First-principles data

1. Heusler GaCo2Fe, uniaxially strained by -1.5% along [111]: HSE06 hybrid DFT (remark: without LO-TO splitting) top zone-centre optical mode 261 1/cm